{"formula": "CaHg2", "sg": "P6/mmm", "case": "(11-20) surface, 4.9 Å film", "xc": "HSE", "theoretical band gap [eV]": 0.00}
{"formula": "FePdSb4(001)", "sg": "#14", "case": "12.8 Å slab", "xc": "PET-OMat-S (machine-learned potential)", "surface energy [J/m²]": 0.30}